Calculated properties

Mg2HfNb3N6 in C2/m by r2SCAN => L* 73, CIELAB red-green coordinate a* 2, b* value 17, C* 17
ScHfIn in I4mm by r2SCAN => L* 77, CIELAB red-green coordinate a* 1, b* value -1, C* 1
orthorhombic Bi2InBa2 in Cmc2_1 by r2SCAN+rVV10 => L* 70, CIELAB red-green coordinate a* 0.00, b* value -4, C* 4
Pd2NiAl in Fm-3m by r2SCAN => L* 76, CIELAB red-green coordinate a* -3, b* value -4, C* 5
tetragonal CuPt4Ba2As3 in P-4m2 by r2SCAN => L* 74, CIELAB red-green coordinate a* -4, b* value 7, C* 8
YTa2Ru2 in I4/mmm by r2SCAN => L* 74, CIELAB red-green coordinate a* 1, b* value 0.00, C* 1
tetragonal Mo2SrGe2C in P4/mmm by r2SCAN => L* 76, CIELAB red-green coordinate a* 0.00, b* value 6, C* 6
tetragonal Zn3MnZr4 in P4/mmm by r2SCAN => L* 77, CIELAB red-green coordinate a* 1, b* value 1, C* 1
monoclinic InAuLa4 in P2_1/m by r2SCAN => L* 83, CIELAB red-green coordinate a* -1, b* value 5, C* 5
tetragonal Ni2YGe3 in I4/mmm by r2SCAN => L* 74, CIELAB red-green coordinate a* 3, b* value 0.00, C* 3
tetragonal Zr2ScSb2 in P4/mbm by r2SCAN => L* 74, CIELAB red-green coordinate a* 2, b* value 3, C* 4
Ca2Mg3Al in R-3m by r2SCAN => L* 88, CIELAB red-green coordinate a* 1, b* value 12, C* 12
Hf4InC2Te in P-6m2 by r2SCAN => L* 73, CIELAB red-green coordinate a* 0.00, b* value 5, C* 5
orthorhombic Ta5Hf in Cmmm by r2SCAN => L* 72, CIELAB red-green coordinate a* 14, b* value 7, C* 16
orthorhombic Mn2ScB4 in Immm by r2SCAN => L* 77, CIELAB red-green coordinate a* 3, b* value 3, C* 5
Y5HgSe4 in I4/m by r2SCAN+rVV10 => L* 71, CIELAB red-green coordinate a* 2, b* value 8, C* 8